With r2SCAN ΔSCF on r2SCAN+rVV10 geometries, we obtain for a Hf atom (bonded to 4 N, and to O and N of the surface) of intact adsorbed Hf(NMe2)4 on aminated monoclinic HfO2(001) (bridging NH2: 3.8 nm⁻², bridging OH: 3.8 nm⁻²) (adsorption density 0.95 nm⁻²) (remark: not checked against measurements; the surface is metastable, as it has a lower form; at best metastable, as a reacted form is lower; less sure for a transition metal in a compound) a Hf 4f7/2 core-level shift referenced to Hf bound to 4 N in gaseous TDMAH of -0.29 eV, an initial-state component of the Hf 4f7/2 CLS relative to Hf bonded to 4 N in gaseous TDMAH of 0.66 eV and a screening part of the Hf 4f7/2 shift with respect to Hf bonded to 4 N in gaseous Hf[N(CH3)2]4 of -0.95 eV.